First-principles data

- Ti6Ga2N (P4/mmm), point defect B_i (q = 0), 36-atom cell, from the pure elements: r2SCAN (remark: doubtful: the cell's symmetry or starting geometry may have kept it from a lower structure) E_form 0.38 eV
- Y2HfZrN4 (P2/m), point defect V_Hf (q = 0), 64-atom cell, from the pure elements: SevenNet-l3i5 (machine-learned potential) E_form 3.66 eV
- ScBiRu2O6 (R3), point defect V_Ru (q = 0) (site 1 of 2), 30-atom cell, from the pure elements: r2SCAN E_form -0.51 eV
- In5Bi (R32), neutral O interstitial, 24-atom cell, In-rich: LDA (remark: doubtful: it includes the strain energy of another functional's geometry) E_form -2.30 eV
- NaSr2InBr6 (R3), point defect V_Sr (q = 0) (site 1 of 2), 30-atom cell, from the pure elements: SCAN (remark: doubtful: it includes the strain energy of another functional's geometry) E_form 5.39 eV
- orthorhombic CaFeO3, point defect H_i (q = 0), 40-atom cell, from the pure elements: PBEsol E_form -0.28 eV
- ZrNiInSe3 (Cmcm), point defect V_Zr (q = 0), 36-atom cell, from the pure elements: optB88-vdW (remark: doubtful: it includes the strain energy of another functional's geometry) E_form 4.75 eV
- Sc3IrO6 (R-3), point defect V_Ir (q = 0) (site 2 of 2), 40-atom cell, from the pure elements: PBEsol E_form 0.81 eV
- Ti5Ge2Si (Fmmm), point defect V_Ge (q = 0), 32-atom cell, from the pure elements: PBEsol E_form 2.99 eV
- LiFePb2O6 (R3), point defect V_Fe (q = 0), 40-atom cell, from the pure elements: PBEsol E_form 5.49 eV
- Ta2Nb3C4 (C2/m), point defect Nb_Ta (q = 0), 27-atom cell, from the pure elements: r2SCAN E_form -0.05 eV
- K3ReC4N4O2 (P-1), point defect N_C (q = 0) (site 1 of 2), 28-atom cell, from the pure elements: HSE06 E_form 0.71 eV
- ScIrCoB2 (I-4m2), point defect V_Ir (q = 0), 25-atom cell, from the pure elements: LDA (remark: doubtful: it includes the strain energy of another functional's geometry) E_form 3.83 eV
- BaCu2P2 (P4/nmm), point defect H_i (q = 0), 30-atom cell, from the pure elements: PET-OMat-S (machine-learned potential) E_form 0.13 eV
- CaLaAuGe (F-43m), point defect Ge_i (q = 0), 32-atom cell, from the pure elements: r²SCAN+SOC (remark: doubtful: it includes the strain energy of another functional's geometry) E_form 1.59 eV
- Pt3Au2 (P-3m1), point defect C_i (q = 0), 35-atom cell, Au-rich: r2SCAN (remark: doubtful) E_form 0.83 eV